grain boundary diffusion of F along the Σ3(112)[1$\bar{1}$0] symmetric tilt boundary of fcc Al by PBEsol (remark: the same calculation in r2SCAN missed its lab check) -> activation energy including any defect formation (along [1-10]) 0.18 eV, activation energy including any defect formation (along [11-1]) 0.64 eV, activation energy in the easiest direction minus the bulk's -0.46 eV, activation energy in the easiest direction minus the bulk's, plus the segregation energy -0.95 eV
the gas-phase ligand exchange CrO2Cl2 + Al(N(CH3)2)3 → CrO2(N(CH3)2)Cl + Al(N(CH3)2)2Cl by transition-state theory with Eckart tunneling on ωB97M-V//ωB97X-D3(BJ) (remark: not checked against measurements; part of the path wasn't followed, so the barrier may be higher; overstated, as the saddle lies below the reactants) -> log10 of the rate constant in cm³ molecule⁻¹ s⁻¹ (100 °C, high-pressure limit) -12.6, log10 of the rate constant in cm³ molecule⁻¹ s⁻¹ (200 °C, high-pressure limit) -13.2, log10 of the rate constant in cm³ molecule⁻¹ s⁻¹ (300 °C, high-pressure limit) -13.6, log10 of the rate constant in cm³ molecule⁻¹ s⁻¹ (400 °C, high-pressure limit) -13.8
a-InGaZnO (In:Ga:Zn = 1:4:1), O atom (bonded to 2 Ga and 1 Zn at 1.87 to 1.90 Å), defect-free, quenched sample 5 by r2SCAN (remark: such values missed their lab check; a learned potential made the glass) -> quadrupole coupling C_Q of ¹⁷O 6.78 MHz, field-gradient asymmetry η 0.21
bromine-terminated silicon (100) in the 2×1 reconstruction (one Br at each end of every dimer), one impact of a neutral 50 eV Ar atom, incident at 30° from the normal, on a line that passes 1.79 Å from Br 2.1 Å above the top and 1.40 Å from Si at the top, slab at 0 K by RPBE molecular dynamics (remark: not checked against measurements; one trajectory, not a mean) -> kinetic energy of the reflected Ar 1.98 eV, share of its energy that the reflected Ar keeps 4.0 %
alpha-quartz SiO$_{2}$(10$\bar{1}$0) carrying 7.6 vicinal silanols per square nanometre, band of the antisymmetric C-H stretch of CH3 bonded to Si (6 modes per cell) at the reacting site after the step O-H* + SiMe3(NMe2) → O-SiMe3* + HNMe2, 1.3 nm² cell by PBEsol (remark: the product may have lower forms) -> mean length of the stretching bonds 1.103 Å
interstitial oxygen near the interface of amorphous Al$_{2}$O$_{3}$ on ($\bar{2}$01) β-Ga$_{2}$O$_{3}$, 0.7 Å into the β-Ga2O3 from interface 1, bonded to 3 Ga at charge +1, bonded to 3 Ga at charge -2 by HSE06 (remark: one site in one model; its depth differs with its charge) -> net spin moment (charge state -2) 0.00 μB, length of the O atom's shortest bond, to Ga (charge state -2) 1.924 Å, intrinsic atomic orbital (IAO) charge of the O atom (charge state -2) -0.81 e
amorphous Ga-Zn oxide (Ga:Zn = 5:1), H atom (neighbours Ga at 1.55 Å (which has 4 O); nearest O at 2.37 and 2.39 Å) at interstitial H (charge -1; as H on metal; nearest metals Ga at 1.5 Å, Ga at 2.4 Å, Ga at 2.6 Å, Ga at 3.0 Å and Ga at 3.1 Å) by HSE06 on r2SCAN geometries (remark: such values missed their lab check, which had only other elements; a learned potential made the glass; usually not the lowest form at this charge) -> quadrupole coupling C_Q of ²H 0.080 MHz, field-gradient asymmetry η 0.03
a-InGaZnO (In:Ga:Zn = 3:1:1), In atom (bonded to 6 O; 3.50 Å from the defect) at an O vacancy with one H 2.2 Å away (charge -1; as H on metal; the missing O was bonded to 4 In; the metals nearest to the vacant site are In at 1.8 Å, In at 2.0 Å, In at 2.4 Å, In at 2.6 Å and In at 3.7 Å) by HSE06 on r2SCAN geometries (remark: such values missed their lab check, which had only other elements; a learned potential made the glass; it may ionize in a larger cell; metals trap two of the electrons, and in HSE06 such forms are almost never as stable as charge +1) -> quadrupole coupling C_Q of ¹¹⁵In 319 MHz
InGaZnO$_{4}$ in a low-density amorphous state at 4.75 g/cm³, O atom (neighbours Zn at 2.03 Å (which has 5 O), In at 2.04 Å (4 O), In at 2.13 Å (5 O); 2.52 Å from the defect) at an O vacancy (charge +2; the missing O was bonded to 3 In; nearest metals In at 2.2 Å, In at 2.3 Å, In at 2.6 Å, Ga at 3.3 Å and Zn at 3.7 Å), 1 eV broadening, energy scale calibrated to ZnO's measured peak by r2SCAN with a full core hole (remark: such values missed their lab check; a learned potential made the glass; includes a lasting rearrangement of the glass) -> onset of the O K-edge absorption (where the cross-section reaches 0.25 Mb) 530.12 eV, centroid of the O K-edge absorption (over 528 to 548 eV) 538.15 eV, peak energy of the O K-edge absorption (1st of 6 peaks) 530.5 eV, peak energy of the O K-edge absorption (2nd of 6 peaks) 532.2 eV, peak energy of the O K-edge absorption (3rd of 6 peaks) 533.8 eV, peak energy of the O K-edge absorption (4th of 6 peaks) 536.3 eV
reaction Al(CH3)2Cl* → Al(CH3)2* + Cl* on Al-terminated θ-CuAl2(001) precovered with 3.8 (Cp) per nm², 1.83 nm² cell by harmonic transition-state theory on rev-vdW-DF2 (remark: this method missed its lab check on clean surfaces' barriers; the barrier may be far too high, as the path may not begin at the reactant's lowest pose; the surface itself rearranges; the layer rearranges into a higher form than its reference, and a lower one may exist; the search may have missed a lower arrangement of the layer; any barrier to entering the layer is left out; only an estimate, as no saddle converged; may be too fast, as any rise to the separated fragments isn't counted) -> log10 of the reaction probability per collision from the gas (300 °C, if the layer doesn't block it) -7.9
hydroxylated hexagonal La$_{2}$O$_{3}$(0001) with 10.0 × 10¹⁴ OH per cm², band of the bend of OH bonded to two La and Mo (mixed with the Mo-O stretch of O bonded to La and Mo; the higher in wavenumber of 2 such; one mode per cell) at the reacting site after the step O-H* + MoO2Cl2 → O-MoO2Cl* + HCl, 1.2 nm² cell by rev-vdW-DF2 (remark: not checked against measurements; one of several forms of this termination; the product may have lower forms) -> infrared intensity (per cell, field normal to the surface) 7.7 km/mol
isolated slab with 6 metal-atom layers built from bulk P21/c Hf$_{0.5}$Zr$_{0.5}$O$_{2}$ in the (001) orientation, Hf and Zr in alternate planes, 2×1 cell, bare, doped with 1 Ca for Hf and 1 O vacancy per 53 Å² cell, dopants in the second cation layer at the face with the lower vacuum level before doping by r2SCAN+rVV10 (remark: not checked against measurements) -> solution energy (taking up rock-salt CaO and giving off monoclinic HfO2) 0.705 eV per Ca, change on doping in the vacuum-level step (face with the higher vacuum level before doping minus face with the lower vacuum level before doping) -0.54 eV
AgLaP₂S₆ monolayer, CuInP₂S₆ structure type, uniform polarization reversal at fixed lattice by r2SCAN (remark: not checked against measurements) -> switching barrier 105.02 meV per 10-atom cell
the reactant complex of the gas-phase protolysis Cu(acac)2 + H2O2 → Cu(acac)(OOH) + Hacac, doublet; Hacac: acetylacetone (enol), acac: acetylacetonate by PW6B95-D3(BJ)//ωB97X-D3(BJ) (remark: not checked against measurements) -> enthalpy at 298 K relative to the separated reactants -36.9 kJ/mol
a-InGaZnO (In:Ga:Zn = 1:2:1), O atom (bonded to 3 Ga at 1.86 to 1.94 Å), defect-free, quenched sample 8 by r2SCAN (remark: such values missed their lab check; a learned potential made the glass) -> quadrupole coupling C_Q of ¹⁷O 4.52 MHz, field-gradient asymmetry η 0.30
VN (P-6m2), Ir migration by the vacancy mechanism, on N's site, paired with a vacancy of N by RPBE on r2SCAN geometries (remark: not checked against measurements; an upper bound; activation energies built on it missed their lab check) -> migration barrier (in all three dimensions) 3.43 eV, top of the highest hop in which the guest moves (above the lowest guest-vacancy pair) 0.96 eV